an O vacancy with added H near the interface of amorphous Al2O3 on amorphous In3GaZn2O8, 1.3 Å into the amorphous In3GaZn2O8 from interface 1; TASK (remark: one site in one model; shallow levels aren't counted; the passivant doesn't stay bonded at the defect; includes a wider rearrangement of the stack); equilibrium trap charge state with E_F at E_v of a-In3GaZn2O8: 3 e; thermodynamically stable charge state for E_F at the a-In3GaZn2O8 CBM: 1 e
near-interface Ge dangling bond backed by three Ge, Al2O3 on Ge(001), 0.7 Å into the Ge from interface 1, the upper (001) face of Ge against Al2O3, total charge 0, reaction: Ge• + H2O → Ge-OH + H; LC-ωPBE (remark: one path at one site in one model; the released atom ends up bonded, not free; not checked against measurements); reverse barrier: 0.51 eV
zinc-blende InP (F-43m), Fe on In's site, neutral, 5 unpaired electrons, 1e20 defects/cm³; PBEsol (partly with r2SCAN force constants) + T-matrix and Boltzmann transport (remark: the same calculation in r2SCAN missed its lab check; leaves out scattering by the defect's spin or reorientation); κ_L reduction at room temperature: 45 %; excess thermal resistivity at room temperature: 16 m K/kW
α-cristobalite SiO2(101) with 4.9 single silanols per nm², etch step (*O)3Ti(OH) + HF(g) → (*O)3TiF + H2O(g) (HF replacing OH; Ti in place of the reacting Si atom), 1.63 nm² cell; HSE06-D3(BJ)//r2SCAN+rVV10 (remark: r2SCAN+rVV10 missed its lab check on barriers; a higher saddle may lie on the way; the saddle covers only a later part of the step); E_a from the start of the path: 0.08 eV; energy of the transition state with respect to the infinitely separated reactants: -0.88 eV; max(E_later − E_earlier) over all pairs of states on the reaction pathway, desorption included: 0.68 eV
amorphous In-Ga oxide (In:Ga = 1:2), Ga atom (neighbours O at 1.79, 1.88 and 1.89 Å; nearest metal Ga at 2.73 Å; 2.04 Å from the defect) with the most spin in its sphere at an O vacancy (charge +1; the missing O was bonded to 3 Ga; nearest metals Ga at 1.8 Å, Ga at 2.0 Å, Ga at 2.2 Å, In at 3.3 Å and Ga at 3.4 Å); LAK on r2SCAN geometries (remark: a learned potential made the glass; this form is never the stable one in HSE06); atomic s spin population ρ_s in the PAW sphere: 0.086 electrons; p contribution to the atom's net spin in its projector augmented-wave (PAW) sphere: 0.099 electrons; d-orbital spin population in the atom's PAW sphere: 0.006 electrons
ZrTe3 (zirconium telluride) (P21/m, no. 11), geometry optimized at the r²SCAN level, axis convention b < a < c; r2SCAN + SOC + Boltzmann transport with a constant mean free path (remark: the same calculation in r2SCAN missed its lab check; without dispersion, so weakly bound layers or chains may lie too far apart; a component's sign depends on the scattering that is assumed; so anisotropic that a polycrystal's value can lie far from the mean; numerically unsure, as it hardly conducts in one direction); directionally averaged low-field Hall coefficient R_0 at T = 295 K: -15.0 ×10⁻¹⁰ m³/C
a-HfO2 (6.7 OH/nm²), (1-ethyl-1,4-cyclohexadiene)(ethylbenzene)ruthenium adsorbed, lateral cell area 1.19 nm², under 10 Pa of gas; transition-state theory on r2SCAN+rVV10 (remark: not checked against measurements; crowded by its periodic images; one patch of a glass that a learned potential made); log10(θ) at adsorption-desorption equilibrium for the intact molecule, 250 °C, reactions ignored: -2.5
AlN(10-10) (clean surface), etch step *NH + HCl(g) → Cl (on 1 Al) + *NH-H (HCl splitting its H-Cl bond; once the site has reacted with 1 HCl), simulation cell of 0.93 nm²; rev-vdW-DF2//r2SCAN+rVV10 (remark: not checked against measurements); reactant adsorption energy (negative if bound): -0.55 eV; energy of reaction (infinitely separated reactants to product): -2.11 eV
hydroxylated monoclinic ZrO2(-111), with 4.5 bridging OH per nm², reaction C4H9S* + H* → BuSH at a full inhibitor layer of butanethiol (bound by BuSH + OH* → C4H9S* + H2O; 3.0 per nm²), 1.33 nm² cell; rev-vdW-DF2//r2SCAN+rVV10 (remark: r2SCAN+rVV10 missed its lab check on layers' densities and losses); activation energy: 0.87 eV; E_rxn, adsorbed final state: 0.84 eV; overall reaction energy to the desorbed, non-interacting products: 1.76 eV; energy of desorption of the volatile product: 0.93 eV
β-Si3N4(0001) surface bearing 6.0 NH2 and 6.0 NH per nm², with 1.3 HF per nm² adsorbed, surface area of 1.50 nm² per cell; r2SCAN+rVV10; VBM position of the slab on the absolute vacuum scale: -4.69 eV; vacuum-aligned CBM energy of the slab: -0.72 eV
bare (001) face of TiSi2 in the C54 structure (Strukturbericht notation), inhibitor layer of trimethoxy(propyl)silane (bound by Si(nPr)(OMe)3 → SiC5H13O2* + CH3O*), A = 1.57 nm² per cell; rev-vdW-DF2//r2SCAN+rVV10 (remark: r2SCAN+rVV10 missed its lab check on layers' densities and losses; sensitive to the site; the slab has a lower form); ΔE per molecule added, θ = 0 → 0.6 nm⁻²: -2.63 eV; ΔE per molecule added, θ = 0.6 → 1.3 nm⁻²: -2.65 eV; ΔE per molecule added, θ = 1.3 → 1.9 nm⁻²: -1.24 eV
Si(001)-2x1:H, reaction Ge2H6(g) + H* → GeH3* + GeH4(g) (exchange with a surface group; the molecule's Ge atom gives one of its own H atoms to the leaving group, and takes the surface's) at a surface Ge atom next to Si, A = 2.36 nm² per surface cell; transition-state theory on rev-vdW-DF2//r2SCAN+rVV10 (remark: not checked against measurements); base-10 logarithm of the per-site rate (s⁻¹, per free site) of barrier crossing from the gas at 1 Torr and 400 °C: -5.2; base-10 logarithm of the per-site rate (s⁻¹, per free site) of barrier crossing from the gas at 1 Torr and 600 °C: -3.2; base-10 logarithm of the per-site rate (s⁻¹, per free site) of barrier crossing from the gas at 1 Torr and 800 °C: -1.9; base-10 logarithm of the per-site rate (s⁻¹, per free site) of barrier crossing from the gas at 1 Torr and 1000 °C: -1.0; log10 of the rate constant in s⁻¹ from the adsorbed state at 400 °C: 3.5; log10 of the rate constant in s⁻¹ from the adsorbed state at 600 °C: 5.9